Calculated properties

compound, space group, system, functional, remark, p-projected spin magnetization within the atom's PAW sphere [electrons]
α-quartz SiO2, P3221, "Ga on Si's site next to interstitial H, charge +1, spin 1/2, about C1 symmetry, nucleus: O with 1 Si at 1.60 Å and 1 Ga at 1.74 Å, 3.01 Å from the atom with the most spin", HSE, "HSE06, which gave the structure, may spread the hole too far", 0.043
monoclinic HfO2, P21/c, "Ti on Hf's site next to a vacancy of O, charge -1, spin 1/2, on the O site with 3 Hf at a mean 2.08 Å, about C1 symmetry, nucleus: O with 3 Hf at 2.10 to 2.18 Å and 1 Ti at 2.41 Å, 2.41 Å from the atom with the most spin", HSE, -, 0.001